Calculated properties

According to r2SCAN+rVV10, a freestanding (101)-oriented tetragonal ZrO₂ (P42/nmc) thin film with a thickness of 5 cation layers (indexed on a 3.6 × 3.6 × 5.2 Å cell, bare) (remark: this method missed its lab check) has a change from the bulk in the spacing between cation layers 1 and 2 (counted from the surface, mean of both faces) of -1.8 % and a change from the bulk in the spacing between cation layers 2 and 3 (counted from the surface, mean of both faces) of -0.3 %.
At the r2SCAN+rVV10 level, an isolated slab with 8 metal-atom layers built from bulk ferroelectric Pca21 HfO₂ in the (011) orientation (polar axis c, at -1.5% biaxial strain, bare, faces named by its polarization as cut) (remark: this method missed its lab check; the film left that phase as it relaxed, and what it became depends on the search) shows a change from the bulk in the spacing between cation layers 1 and 2 (counted from the polarization's positive face) of -34.7 %, a change from the bulk in the spacing between cation layers 2 and 3 (counted from the polarization's positive face) of 38.4 %, a change from the bulk in the spacing between cation layers 3 and 4 (counted from the polarization's positive face) of -27.2 %, a change from the bulk in the spacing between cation layers 4 and 5 (counted from the polarization's positive face) of 33.3 %, a change from the bulk in the spacing between cation layers 5 and 6 (counted from the polarization's positive face) of -27.2 % and a change from the bulk in the spacing between cation layers 6 and 7 (counted from the polarization's positive face) of 38.4 %.
According to r2SCAN+rVV10, an isolated slab with 2 metal-atom layers built from bulk ferroelectric Pca21 Hf₀.₅Zr₀.₅O₂ in the (010) orientation (polar axis c, Hf and Zr in alternate planes, in-plane lattice relaxed, with areas as cut, bare) (remark: this method missed its lab check; the film left that phase as it relaxed, and what it became depends on the search) has a change from the bulk in the spacing between cation layers 1 and 2 (counted from the surface, mean of both faces) of -10.3 %.